Calculated properties

formula	system	method	remark	¹⁷O Fermi contact term [MHz]	anisotropic ¹⁷O hyperfine coupling constant b (A∥ = a + 2b) [MHz]
baddeleyite-type HfO2	Ta_{Hf}–Zr_{Hf}, charge -1, spin 1, about C1 symmetry, nucleus: O with 1 Zr at 2.15 Å, 2 Hf at 2.15 to 2.23 Å and 1 Ta at 2.20 Å, 2.2 Å from the atom with the most spin	r²SCAN on HSE06 geometries	in a test radical the isotropic part was over 25% off the all-electron value	-1.76	-2.24